Calculations on silicon dicarbide (SiC₂) in P3̄m1 (ε_biax = -1% in the (0001) plane) with PBEsol (remark: without LO-TO splitting) yield a highest-frequency Γ mode without LO–TO splitting of 1185 cm^-1.